Calculated properties

Crystal  Symmetry  System  Method  Remark  Specific surface energy [J m-2]  expt.
K6Mg3As4S13  R3c  (01-12) face  r2SCAN  may be polar  0.4  -
Hf2ZrN4  Cmcm  (001) face  r2SCAN  may be polar  1.9  -
BaHfSe3  P63/mmc  (11-26) face  r²SCAN+U  perhaps lowered by a distortion  0.5  -
TlInGaI3  P21/m  (010) face  r²SCAN+rVV10  -  0.3  -
KPbBi  Pnma  (101) face  r²SCAN+rVV10  -  0.3  -
CSe2  Cmce  (010) face  r²SCAN+rVV10  -  0.1  -
AgCuGa2Se4  I-4  (121) surface  r2SCAN  -  0.5  -
MnFeRu2Ga2  P-3m1  (01-12) face  r2SCAN  -  1.9  -
PbZrO3  Pbam  (120) surface  r2SCAN  -  0.8  -
OsSi7  R-3  (12-32) face  r2SCAN  -  1.3  -
Sc2VMoC4  R-3m  (01-18) face  r2SCAN  -  1.2  -
Pd2InSn  Fm-3m  (331) face  r2SCAN  -  0.7  -
Ba4Si4C3  P21  (100) face  r2SCAN  -  0.5  -
HfCu  P4/nmm  (001) surface  r2SCAN  -  1.8  -
TiWC2  P63/mmc  (10-12) face  r2SCAN  -  2.8  -
monoclinic ZrO2  P21/c  (11-1) surface  r²SCAN+rVV10  -  1.4  ZrO2 (monoclinic, P21/c): mean surface energy = 2.9 J/m² (surface enthalpy, hydrated surface, averaged over facets, calorimetry on nanoparticles)
Mg6Be24Se25S5  Pm  (011) surface  r²SCAN+rVV10  -  0.7  -
La2NiIr3  R-3m  (11-23) face, no spin  r2SCAN  -  1.5  -
Mg9Ag6Sb8  F-43m  (331) surface  r2SCAN  -  0.5  -
GaN  Pm-3n  (111) face  r2SCAN  -  1.3  -
HgCdIn4Se8  F-43m  (100) face  r2SCAN  -  0.3  -
Zr3W2N8  Cmce  (131) face  r2SCAN  -  1.3  -
AlSiS  R-3m  (0001) face  r²SCAN+D4  -  0.1  -
rhombohedral perovskite LaAlO3  -  (01-18) face  r2SCAN  -  1.6  -
CoZn  C2221  (112) face  r2SCAN  -  1.8  -
LaY5Te4  R-3m  (10-14) surface  r²SCAN+rVV10  -  0.8  -
Ac5InTe4  I4/m  (310) face  r²SCAN+rVV10  -  0.6  -
Y4C3  I-43d  (332) face  r2SCAN  may be polar  1.5  -
Sn4GeSbI  I-4m2  (110) surface  r2SCAN  perhaps lowered by a distortion  0.3  -
LaGaSnO5  Pbam  (201) face  r2SCAN  -  1.1  -
MgBr2·6H2O  C2/m  (31-1) surface  r²SCAN+rVV10  -  0.2  -
Ba3Sn2O5S2  I213  (310) face  r²SCAN+rVV10  -  0.6  -